First-principles data

Compound & Space group & System & Method & Remark & Result \\
\hline
amorphous InGaZnO_x (In/Ga/Zn molar ratio 1/3/6) & - & O atom (neighbours Ga at 1.83 Å (which has 4 O), Zn at 1.92 Å (4 O), Zn at 1.93 Å (4 O)), quenched structure 8, no defects, broadening of 1 eV, energy axis shifted so the ZnO peak matches experiment & r2SCAN with half a core hole & such values missed their lab check; a learned potential made the glass & onset of the O K-edge absorption (where the cross-section reaches 0.25 Mb) 532.16 eV; centroid of the O K-edge absorption (over 528 to 548 eV) 538.90 eV; peak energy of the O K-edge absorption (1st of 3 peaks) 535.6 eV; peak energy of the O K-edge absorption (2nd of 3 peaks) 537.0 eV; peak energy of the O K-edge absorption (3rd of 3 peaks) 543.1 eV \\
single Al adatom at a close-packed step of Ir(100) & - & - & DFT (PBEsol) & - & energy at the step's foot relative to the terrace -0.254 eV \\
GaN (gallium nitride) & - & Al–N defect pair (Al$_\text{Ga}$–N$_\text{i}$), charge +1, Cs symmetry, local vibrational mode: the 2nd highest of 6, mainly a stretch of N-Al & DFT (r2SCAN) & may lie within the host's longitudinal optical band & isotope shift of the harmonic wavenumber (¹⁵N in place of ¹⁴N at an N 1.85 Å from the defect's Al) -6.9 cm-1 \\
V_O near the nitrided SiO$_2$/polar-face 4H-SiC interface & - & 5.6 Å into the amorphous SiO2 from interface 1, the Si face, (0001), of 4H-SiC against nitrided SiO2, total charge 0, reaction: Si-Si + HF → Si-F + H-Si & DFT (r2SCAN) & one path at one site in one model; may include a change elsewhere in the stack; the climb out of an intermediate well exceeds this barrier; more than one step, with one saddle converged; not checked against measurements & forward barrier 1.44 eV \\
the reaction Ta(CH3O)5(NH)* → Ta(CH3O)4(NH)* + CH3O* on N-terminated ε-TaN(10-11) & - & - & r2SCAN+rVV10//rev-vdW-DF2 & the same calculation in rev-vdW-DF2 missed its lab check & activation barrier from the adsorbed reactant 0.09 eV \\
porous OSG (SiCOH) with CH3/Si = 2/3 (Si$_{27}$C$_{18}$O$_{45}$H$_{54}$ cell) & - & reaction Si-O + CH3OH → Si-OCH3 + H-O of one molecule with one Si-O bond, in the cleavage product of an individual 1.61 Å Si–O bond chosen for a low-lying transition state, target Si bearing 4 O, departing O shared by 2 Si, bridging angle 148° & r2SCAN+rVV10 & the glass is a bond-switching model & distance from the attacked Si to the leaving O 3.00 Å; distance from the attacked Si to the molecule's O 1.65 Å; distance from the molecule's O to the transferred H 1.77 Å; distance from the leaving O to the transferred H 0.98 Å \\
gallium zinc oxide (amorphous, 1 Ga per 5 Zn) & - & Zn atom (bonded to 3 O; to 4 O without the defect; 3.60 Å from the defect) at an O vacancy (charge +2; the missing O was bonded to 1 Ga and 3 Zn; nearest metals Zn at 2.0 Å, Zn at 2.4 Å, Zn at 2.6 Å, Ga at 2.6 Å and Zn at 3.0 Å) & DFT (r2SCAN) & such values missed their lab check; a learned potential made the glass & quadrupole coupling C_Q of ⁶⁷Zn 48.4 MHz; field-gradient asymmetry η 0.24 \\
entrance-channel complex of the gas-phase WHBr$_4$ + BH$_3$ → WH$_2$Br$_3$ + BH$_2$Br exchange reaction & - & doublet spin state & ωB97X-V & - & B-Br distance (bond that the reaction forms) 3.32 Å; B-Br Mayer bond order (bond that the reaction forms) 0.00 \\
alpha-Al2O3 & R-3c & Mg on Al's site next to a vacancy of O, net spin 1 μB at charge 0 and 0 μB at charge -1 & HISS & this method missed its lab check & transition level above valence band (0/-1) 5.41 eV; transition level below conduction band (0/-1) 4.03 eV \\
indium zinc oxide (amorphous, 5 In per 1 Zn) & - & O atom (bonded to 4 In at 2.13 to 2.44 Å), defect-free, melt-quenched sample 7 & DFT (r2SCAN) & such values missed their lab check; a learned potential made the glass & quadrupole coupling C_Q of ¹⁷O 2.14 MHz; field-gradient asymmetry η 0.59 \\
L10 TiAl(101) / 7.2 F atoms per nm² / L10 TiAl(101) junction & - & stack given from the bottom upwards, close-packed rows parallel, two leads in alignment & DFT (PBEsol) & the same calculation in r2SCAN missed its lab check; an idealized interface; the parted faces rebuild & work of separation (at the weakest cut) 1.57 J/m² \\
indium zinc oxide (amorphous, 1 In per 2 Zn) & - & O atom (bonded to 2 In and 2 Zn; 3.13 Å from the defect) at an O vacancy with one H 2.9 Å away (charge -1; as H on metal; the missing O was bonded to 4 Zn; the metals nearest to the vacant site are Zn at 1.5 Å, Zn at 1.6 Å, Zn at 1.8 Å, Zn at 2.3 Å and Zn at 3.2 Å) & DFT (r2SCAN) & not checked against measurements; a learned potential made the glass; it may ionize in a larger cell; metals trap two of the electrons, and in HSE06 such forms are almost never as stable as charge +1; without the cell's charged background, about 0.2 eV higher per unit of positive charge; with the core hole its sign may differ & initial-state O 1s binding-energy shift (relative to its element's mean in the defect-free film) 0.52 eV; initial-state O 1s binding-energy shift (relative to the same atom without the defect) -0.02 eV \\
reaction Ru(Me-amd)2(CO)2* → Ru(Me-amd)2(CO)* + CO* on Al-terminated RuAl(100) precovered with 13.6 H per nm² & - & 1.61 nm² cell, Me-amd: N,N'-dimethylacetamidinate & r2SCAN+rVV10//rev-vdW-DF2 & the same calculation in rev-vdW-DF2 missed its lab check on clean surfaces' barriers; the barrier may be far too high, as the path may not begin at the reactant's lowest pose; the saddle is mainly another motion than the bond's breaking & activation barrier from the adsorbed reactant 1.31 eV; energy of the transition state relative to the gas-phase reactant -2.43 eV; energy of the transition state less that on the clean surface, both relative to the gas -1.03 eV \\
Pbcn-phase HfO$_2$ with Si and Sn substituting 6.25% and 6.25% of the cations, respectively & - & stress-free, Hf$_{28}$Si$_2$Sn$_2$O$_{64}$ SQS supercell, one configuration & r2SCAN+rVV10 & - & effective coordination number of O 2.8; mean bond length of O 2.048 Å \\
F/Si$_{0.5}$Ge$_{0.5}$(100)-(2×1) at a coverage of one F on each dimer atom & - & etch step F2(g) → F (on a further Ge and a further Ge) + F (on the site's own Ge), with the surface's Ge-Ge parted (the first reaction of F2 near the Ge-Si back bond of (*Ge)(*Si)GeF2; once the site has reacted with 1 F2), at a site with one Ge that starts bonded to F at 1.72, F at 1.78, Si at 2.40 and Ge at 2.43 Å, 1.22 nm² cell & r2SCAN+rVV10 & not checked against measurements; one random arrangement of the alloy & adsorption energy before reaction (negative if bound) -0.15 eV; reaction energy (from the separated reactants to the product) -4.93 eV \\
Ge4SeS3 & P-1 & Rh on Ge's site, an ordered alloy, on the 2i site with 2 S + 1 Se neighbours at a mean 2.48 Å, with the pure elements as reservoirs & r2SCAN+rVV10 with HSE06 band edges & a lower state may be missing; not checked against measurements & formation energy with Fermi level in mid gap 0.36 eV; most stable charge with Fermi level in mid gap -1 e \\
SiH2I2 adsorbed on Si-terminated CoSi2(111) precovered with 2.7 Me-amd per nm² & - & 1.49 nm² cell, Me-amd: N,N'-dimethylacetamidinate & RPBE//rev-vdW-DF2 & the same calculation in rev-vdW-DF2 missed its lab check on clean surfaces; the layer has a lower arrangement that the search missed; the clean surface's cell may differ in width & change in adsorption energy from the clean surface (positive if weaker) 0.16 eV \\
reaction Rh(EtCp)(chd)* → Rh(chd)* + (EtCp)* on Rh(211) precovered with 11.2 H per nm² & - & 1.78 nm² cell, chd: 1,3-cyclohexadiene & harmonic transition-state theory on optB88-vdW//rev-vdW-DF2 & the same calculation in rev-vdW-DF2 missed its lab check on clean surfaces' barriers; the saddle has no imaginary mode on a rigid slab; an earlier saddle may be higher; may be too fast, as any rise to the separated fragments isn't counted & log10 of the forward rate constant in s⁻¹ (200 °C) 11.9; log10 of the forward rate constant in s⁻¹ (300 °C) 12.1; log10 of the forward rate constant in s⁻¹ (400 °C) 12.3; log10 of the reaction probability per collision from the gas (300 °C, if the layer doesn't block it) 0.0 \\
4H-SiC & P6$_3$mc, no. 186 & P–Si defect pair (P$_\text{C}$–Si$_\text{C}$), 4H polytype, charge +1, Cs symmetry, local vibrational mode: the 3rd highest of 3, mainly a stretch of Si-Si, in a phonon gap & HSE06 at r2SCAN's lattice & its lab check passed, but had no case like this & harmonic wavenumber 659 cm-1 \\
excess Ni atom in non-crystalline TiO$_2$ & - & +2 charge state, Fermi level at the middle of the gap, averaged over supercells using the most stable site in each & DD-PBE0 on r2SCAN geometries & not checked against measurements; a learned potential made the glass & solution energy (against a free Ni atom) -5.65 eV \\
amorphous InGaZnO_x (In/Ga/Zn molar ratio 4/1/1) & - & O atom (neighbours Ga at 1.89 Å (which has 5 O), In at 2.07 Å (5 O), In at 2.24 Å (5 O)), quenched structure 5, no defects, broadening of 1 eV, energy axis shifted so the ZnO peak matches experiment & r2SCAN with half a core hole & such values missed their lab check; a learned potential made the glass & peak energy of the O K-edge absorption (5th of 5 peaks) 544.3 eV \\
unmodified RuO$_2$ (110) surface & - & ordered monolayer of the carboxylic acid C5H10O2 (R-COOH → RCOO* + H*, R = butyl, H* on a surface anion), 2-molecule cell, 3.4 molecules/nm² & BEEF-vdW on rev-vdW-DF2 geometries & not checked against measurements; r2SCAN+rVV10's magnetism here may be an artefact & work function of the uncoated surface 5.79 eV \\
Ru(cymene)(chd)(a) → Ru(cyclo[C(CH(CH$_2$)(CH$_3$))CHCHC(CH$_3$)CHCH])(chd)(a) + H(a) on the Ru(10$\bar{1}$5) facet precovered by CO at 5.9 per nm² & - & 1.69 nm² cell, chd: 1,3-cyclohexadiene, cymene: p-cymene & harmonic transition-state theory on r2SCAN+rVV10//rev-vdW-DF2 & the same calculation in rev-vdW-DF2 missed its lab check on clean surfaces' barriers; any barrier to entering the layer is left out; may be too fast, as any rise to the separated fragments isn't counted & log10 of the reaction probability per collision from the gas (300 °C, if the layer doesn't block it) 0.0 \\
interstitial-type C defect near the boundary of non-crystalline HfO$_2$ on non-crystalline InGaZn$_4$O$_7$ & - & 0.4 Å into the amorphous HfO2 from interface 2, bonded to 3 O at charge +4, bonded to 2 O + 1 Zn at charge +2, Fermi level at the VBM of amorphous InGaZn4O7, against graphite & DFT (r2SCAN) & one site in one model; not checked against measurements & formation energy (charge +2) -1.32 eV \\